Simulation summary

Calculations on gaseous LaCl3(NCMe) (name: (acetonitrile)trichlorolanthanum) with binary-encounter-Bethe (BEB) theory on G0W0 levels//ωB97X-D3(BJ) (remark: not checked against measurements) yield a total electron-impact ionization cross section at 100 eV of 21.7 Å², a total electron-impact ionization cross section at 200 eV of 16.7 Å², a total electron-impact ionization cross section at 500 eV of 9.59 Å² and a total electron-impact ionization cross section at 1000 eV of 5.75 Å².
Calculations on gaseous WOCl4(py) (name: tetrachlorooxo(pyridine)tungsten) with binary-encounter-Bethe (BEB) theory on G0W0 levels//ωB97X-D3(BJ) (remark: not checked against measurements) yield a total electron-impact ionization cross section at 100 eV of 31.9 Å², a total electron-impact ionization cross section at 200 eV of 25.2 Å², a total electron-impact ionization cross section at 500 eV of 14.7 Å² and a total electron-impact ionization cross section at 1000 eV of 8.92 Å².
With binary-encounter-Bethe (BEB) theory on G0W0 levels//ωB97X-D3(BJ), we obtain for gaseous TiF4(NMe3) (name: tetrafluoro(trimethylamine)titanium) (remark: not checked against measurements) a total electron-impact ionization cross section at 100 eV of 18.4 Å², a total electron-impact ionization cross section at 200 eV of 15.9 Å², a total electron-impact ionization cross section at 500 eV of 10.0 Å² and a total electron-impact ionization cross section at 1000 eV of 6.28 Å².
With binary-encounter-Bethe (BEB) theory on G0W0 levels//ωB97X-D3(BJ), we obtain for gaseous Ga(OH)3 (name: trihydroxogallium) (remark: not checked against measurements) a total electron-impact ionization cross section at 100 eV of 8.84 Å², a total electron-impact ionization cross section at 200 eV of 7.79 Å², a total electron-impact ionization cross section at 500 eV of 5.09 Å² and a total electron-impact ionization cross section at 1000 eV of 3.26 Å².
With binary-encounter-Bethe (BEB) theory on G0W0 levels//ωB97X-D3(BJ), we obtain for gaseous AlO2 (name: aluminium dioxide) (remark: not checked against measurements) a total electron-impact ionization cross section at 100 eV of 6.21 Å², a total electron-impact ionization cross section at 200 eV of 5.12 Å², a total electron-impact ionization cross section at 500 eV of 3.10 Å² and a total electron-impact ionization cross section at 1000 eV of 1.90 Å².
With binary-encounter-Bethe (BEB) theory on G0W0 levels//ωB97X-D3(BJ), we obtain for gaseous BClBr2 (name: dibromochloroborane) (remark: not checked against measurements) a total electron-impact ionization cross section at 100 eV of 12.5 Å², a total electron-impact ionization cross section at 200 eV of 9.39 Å², a total electron-impact ionization cross section at 500 eV of 5.29 Å² and a total electron-impact ionization cross section at 1000 eV of 3.15 Å².
Calculations on gaseous TaBr5 (name: tantalum pentabromide) with binary-encounter-Bethe (BEB) theory on G0W0 levels//ωB97X-D3(BJ) (remark: not checked against measurements) yield a total electron-impact ionization cross section at 100 eV of 24.1 Å², a total electron-impact ionization cross section at 200 eV of 18.0 Å², a total electron-impact ionization cross section at 500 eV of 10.1 Å² and a total electron-impact ionization cross section at 1000 eV of 5.98 Å².
Calculations on gaseous PO2Br (name: bromodioxophosphorus) with binary-encounter-Bethe (BEB) theory on G0W0 levels//ωB97X-D3(BJ) (remark: not checked against measurements) yield a total electron-impact ionization cross section at 100 eV of 8.98 Å², a total electron-impact ionization cross section at 200 eV of 7.35 Å², a total electron-impact ionization cross section at 500 eV of 4.42 Å² and a total electron-impact ionization cross section at 1000 eV of 2.70 Å².
With binary-encounter-Bethe (BEB) theory on Hartree-Fock orbitals with an ωB97M-V threshold, we obtain for gaseous LaCl2(OEt) (name: dichloro(ethoxo)lanthanum) (remark: not checked against measurements) a total electron-impact ionization cross section at 100 eV of 17.5 Å², a total electron-impact ionization cross section at 200 eV of 13.9 Å², a total electron-impact ionization cross section at 500 eV of 8.09 Å² and a total electron-impact ionization cross section at 1000 eV of 4.89 Å².
With binary-encounter-Bethe (BEB) theory on G0W0 levels//ωB97X-D3(BJ), we obtain for gaseous Al(vinyl)3 (name: trivinylaluminium) (remark: not checked against measurements) a total electron-impact ionization cross section at 100 eV of 18.2 Å², a total electron-impact ionization cross section at 200 eV of 14.1 Å², a total electron-impact ionization cross section at 500 eV of 8.07 Å² and a total electron-impact ionization cross section at 1000 eV of 4.84 Å².
Calculations on gaseous TeO2Br2 (name: dibromodioxotellurium) with binary-encounter-Bethe (BEB) theory on G0W0 levels//ωB97X-D3(BJ) (remark: not checked against measurements) yield a total electron-impact ionization cross section at 100 eV of 14.2 Å², a total electron-impact ionization cross section at 200 eV of 11.3 Å², a total electron-impact ionization cross section at 500 eV of 6.61 Å² and a total electron-impact ionization cross section at 1000 eV of 3.99 Å².
With binary-encounter-Bethe (BEB) theory on G0W0 levels//ωB97X-D3(BJ), we obtain for gaseous SnCl4(NH3) (name: amminetetrachlorotin) (remark: not checked against measurements) a total electron-impact ionization cross section at 100 eV of 19.4 Å², a total electron-impact ionization cross section at 200 eV of 14.9 Å², a total electron-impact ionization cross section at 500 eV of 8.47 Å² and a total electron-impact ionization cross section at 1000 eV of 5.06 Å².
Calculations on gaseous SnCl4(NCMe) (name: (acetonitrile)tetrachlorotin) with binary-encounter-Bethe (BEB) theory on G0W0 levels//ωB97X-D3(BJ) (remark: not checked against measurements) yield a total electron-impact ionization cross section at 100 eV of 22.7 Å², a total electron-impact ionization cross section at 200 eV of 17.5 Å², a total electron-impact ionization cross section at 500 eV of 10.0 Å² and a total electron-impact ionization cross section at 1000 eV of 6.02 Å².
With binary-encounter-Bethe (BEB) theory on G0W0 levels//ωB97X-D3(BJ), we obtain for gaseous GeFCl (name: chlorofluorogermylene) (remark: not checked against measurements) a total electron-impact ionization cross section at 100 eV of 7.49 Å², a total electron-impact ionization cross section at 200 eV of 5.99 Å², a total electron-impact ionization cross section at 500 eV of 3.55 Å² and a total electron-impact ionization cross section at 1000 eV of 2.16 Å².
Calculations on gaseous TiCl3(OSiMe3) (name: trichloro(trimethylsiloxo)titanium) with binary-encounter-Bethe (BEB) theory on G0W0 levels//ωB97X-D3(BJ) (remark: not checked against measurements) yield a total electron-impact ionization cross section at 100 eV of 26.6 Å², a total electron-impact ionization cross section at 200 eV of 20.9 Å², a total electron-impact ionization cross section at 500 eV of 12.2 Å² and a total electron-impact ionization cross section at 1000 eV of 7.34 Å².
Calculations on gaseous Si(CF3)F2 (name: difluoro(trifluoromethyl)silicon) with binary-encounter-Bethe (BEB) theory on G0W0 levels//ωB97X-D3(BJ) (remark: not checked against measurements) yield a total electron-impact ionization cross section at 100 eV of 9.63 Å², a total electron-impact ionization cross section at 200 eV of 8.81 Å², a total electron-impact ionization cross section at 500 eV of 5.81 Å² and a total electron-impact ionization cross section at 1000 eV of 3.70 Å².
Calculations on gaseous La(OH)3 (name: trihydroxolanthanum) with binary-encounter-Bethe (BEB) theory on G0W0 levels//ωB97X-D3(BJ) (remark: not checked against measurements) yield a total electron-impact ionization cross section at 100 eV of 12.3 Å², a total electron-impact ionization cross section at 200 eV of 10.2 Å², a total electron-impact ionization cross section at 500 eV of 6.17 Å² and a total electron-impact ionization cross section at 1000 eV of 3.78 Å².
Calculations on gaseous V(O)Me3 (name: trimethyloxovanadium) with binary-encounter-Bethe (BEB) theory on G0W0 levels//ωB97X-D3(BJ) (remark: not checked against measurements) yield a total electron-impact ionization cross section at 100 eV of 15.0 Å², a total electron-impact ionization cross section at 200 eV of 12.1 Å², a total electron-impact ionization cross section at 500 eV of 7.27 Å² and a total electron-impact ionization cross section at 1000 eV of 4.44 Å².
With binary-encounter-Bethe (BEB) theory on G0W0 levels//ωB97X-D3(BJ), we obtain for gaseous MoCl5(OH) (name: pentachloro(hydroxo)molybdenum) (remark: not checked against measurements) a total electron-impact ionization cross section at 100 eV of 23.3 Å², a total electron-impact ionization cross section at 200 eV of 18.2 Å², a total electron-impact ionization cross section at 500 eV of 10.5 Å² and a total electron-impact ionization cross section at 1000 eV of 6.35 Å².
With binary-encounter-Bethe (BEB) theory on G0W0 levels//ωB97X-D3(BJ), we obtain for gaseous Ge(OMe)4 (name: tetramethoxygermane) (remark: not checked against measurements) a total electron-impact ionization cross section at 100 eV of 21.7 Å², a total electron-impact ionization cross section at 200 eV of 17.8 Å², a total electron-impact ionization cross section at 500 eV of 10.7 Å² and a total electron-impact ionization cross section at 1000 eV of 6.56 Å².
Calculations on gaseous EtCHO (name: propanal) with binary-encounter-Bethe (BEB) theory on G0W0 levels//ωB97X-D3(BJ) (remark: not checked against measurements) yield a total electron-impact ionization cross section at 100 eV of 9.30 Å², a total electron-impact ionization cross section at 200 eV of 7.57 Å², a total electron-impact ionization cross section at 500 eV of 4.53 Å² and a total electron-impact ionization cross section at 1000 eV of 2.77 Å².
With binary-encounter-Bethe (BEB) theory on G0W0 levels//ωB97X-D3(BJ), we obtain for gaseous GeMe4 (name: tetramethylgermane) (remark: not checked against measurements) a total electron-impact ionization cross section at 100 eV of 16.0 Å², a total electron-impact ionization cross section at 200 eV of 12.3 Å², a total electron-impact ionization cross section at 500 eV of 7.05 Å² and a total electron-impact ionization cross section at 1000 eV of 4.22 Å².
Calculations on gaseous GaH3(thf) (name: trihydrido(tetrahydrofuran)gallium) with binary-encounter-Bethe (BEB) theory on G0W0 levels//ωB97X-D3(BJ) (remark: not checked against measurements) yield a total electron-impact ionization cross section at 100 eV of 16.2 Å², a total electron-impact ionization cross section at 200 eV of 13.2 Å², a total electron-impact ionization cross section at 500 eV of 8.02 Å² and a total electron-impact ionization cross section at 1000 eV of 4.98 Å².
Calculations on gaseous RuOF3 (name: trifluorooxoruthenium) with binary-encounter-Bethe (BEB) theory on G0W0 levels//ωB97X-D3(BJ) (remark: not checked against measurements) yield a total electron-impact ionization cross section at 100 eV of 9.53 Å², a total electron-impact ionization cross section at 200 eV of 8.69 Å², a total electron-impact ionization cross section at 500 eV of 5.72 Å² and a total electron-impact ionization cross section at 1000 eV of 3.64 Å².